Calculated properties

[r²SCAN+U] BiMn2SnO6 [P1, #1]: volume = 12.6 Å³ per atom
[r2SCAN meta-GGA] Pt2AuZn8 [Immm]: electrons per atom (filled shells, Pt 5d) = 9.4, band centre from the Fermi level (filled shells, Pt 5d) = -3.69 eV, electrons per atom (filled shells, Au 5d) = 9.8, band centre from the Fermi level (filled shells, Au 5d) = -5.51 eV, electrons per atom (filled shells, Zn 3d) = 10, band centre from the Fermi level (filled shells, Zn 3d) = -7.69 eV